Computed values

With mTASK, we obtain for rutile SnO2 in P42/mnm a threshold energy for strong absorption (10 per micrometer) of 4.850 eV, a reflectivity at 589 nm of 8.883 %, a real part of the complex refractive index at 589 nm of 1.849, a k (589 nm) of 0.000, a real part of the complex refractive index at 193 nm of 2.020 and a k (193 nm) of 0.286. Measurements on it find a refractive index of 2 (rutile, approximate). With r2SCAN, we obtain for Na2Te2AsPO10 in P1 a threshold energy for strong absorption (10 per micrometer) of 4.419 eV, a reflectivity at 589 nm of 10.26 %, a real part of the complex refractive index at 589 nm of 1.942, a k (589 nm) of 0.000, a real part of the complex refractive index at 193 nm of 2.026 and a k (193 nm) of 0.983.